Formula & Space group & Functional & Result \\
\hline
Sc4Mg3Ag2 & C2/m & DFT (r2SCAN) & plasma energy 2.22 eV; root mean square (RMS) electron velocity on the Fermi surface 2.46 ×10⁵ m/s; product of resistivity and mean free path 26.7 ×10⁻¹⁶ Ω m²; ωp,min 1.73 eV; maximum plasma frequency 2.51 eV; ρ0λ along the best axis 20.4 ×10⁻¹⁶ Ω m² \\
ScNi₂B₂ & I4/mmm & DFT (r2SCAN) & plasma energy 4.33 eV; root mean square (RMS) electron velocity on the Fermi surface 3.50 ×10⁵ m/s; product of resistivity and mean free path 10.5 ×10⁻¹⁶ Ω m²; ωp,min 3.87 eV; maximum plasma frequency 5.12 eV; ρ0λ along the best axis 8.69 ×10⁻¹⁶ Ω m² \\
YPd₂Al₄ & Pnma & DFT (r2SCAN) & plasma energy 4.43 eV; root mean square (RMS) electron velocity on the Fermi surface 6.01 ×10⁵ m/s; product of resistivity and mean free path 15.7 ×10⁻¹⁶ Ω m²; ωp,min 2.26 eV; maximum plasma frequency 6.27 eV; ρ0λ along the best axis 8.08 ×10⁻¹⁶ Ω m² \\
SrAu₃Be & P4/nmm & DFT (r2SCAN) & plasma energy 5.48 eV; root mean square (RMS) electron velocity on the Fermi surface 8.57 ×10⁵ m/s; product of resistivity and mean free path 15.0 ×10⁻¹⁶ Ω m²; ωp,min 4.84 eV; maximum plasma frequency 5.78 eV; ρ0λ along the best axis 13.7 ×10⁻¹⁶ Ω m² \\
SrNi & R-3m & r2SCAN+rVV10 & plasma energy 2.76 eV; root mean square (RMS) electron velocity on the Fermi surface 4.46 ×10⁵ m/s; product of resistivity and mean free path 31.3 ×10⁻¹⁶ Ω m²; ωp,min 2.47 eV; maximum plasma frequency 2.90 eV; ρ0λ along the best axis 26.7 ×10⁻¹⁶ Ω m² \\
Pd₇InBi₂As₂ & C2/m & DFT (r2SCAN) & plasma energy 4.12 eV; root mean square (RMS) electron velocity on the Fermi surface 5.40 ×10⁵ m/s; product of resistivity and mean free path 17.3 ×10⁻¹⁶ Ω m²; ωp,min 2.41 eV; maximum plasma frequency 4.78 eV; ρ0λ along the best axis 13.4 ×10⁻¹⁶ Ω m² \\
Pu2C3-type La₂C₃ & - & DFT (r2SCAN) & plasma energy 1.29 eV; root mean square (RMS) electron velocity on the Fermi surface 1.51 ×10⁵ m/s; product of resistivity and mean free path 48.5 ×10⁻¹⁶ Ω m² \\
Hf4AuC2Bi & P-6m2 & DFT (r2SCAN) & plasma energy 3.93 eV; root mean square (RMS) electron velocity on the Fermi surface 4.15 ×10⁵ m/s; product of resistivity and mean free path 15.0 ×10⁻¹⁶ Ω m²; ωp,min 3.06 eV; maximum plasma frequency 4.30 eV; ρ0λ along the best axis 13.6 ×10⁻¹⁶ Ω m² \\
Mg₂Rh₂Ge₃ & C2/m & DFT (r2SCAN) & plasma energy 4.79 eV; root mean square (RMS) electron velocity on the Fermi surface 6.94 ×10⁵ m/s; product of resistivity and mean free path 16.3 ×10⁻¹⁶ Ω m²; ωp,min 4.16 eV; maximum plasma frequency 5.42 eV; ρ0λ along the best axis 13.2 ×10⁻¹⁶ Ω m² \\
Ba4Ir & Fdd2 & DFT (r2SCAN) & plasma energy 1.78 eV; root mean square (RMS) electron velocity on the Fermi surface 3.36 ×10⁵ m/s; product of resistivity and mean free path 54.3 ×10⁻¹⁶ Ω m²; ωp,min 1.66 eV; maximum plasma frequency 1.89 eV; ρ0λ along the best axis 47.0 ×10⁻¹⁶ Ω m² \\
ZrVFe & Imma & DFT (r2SCAN) & plasma energy 3.79 eV; root mean square (RMS) electron velocity on the Fermi surface 3.57 ×10⁵ m/s; product of resistivity and mean free path 12.8 ×10⁻¹⁶ Ω m²; ωp,min 3.64 eV; maximum plasma frequency 3.92 eV; ρ0λ along the best axis 11.7 ×10⁻¹⁶ Ω m² \\
YRhAl₃ & Pnma & DFT (r2SCAN) & plasma energy 3.31 eV; root mean square (RMS) electron velocity on the Fermi surface 4.27 ×10⁵ m/s; product of resistivity and mean free path 21.8 ×10⁻¹⁶ Ω m²; ωp,min 2.32 eV; maximum plasma frequency 4.57 eV; ρ0λ along the best axis 12.3 ×10⁻¹⁶ Ω m² \\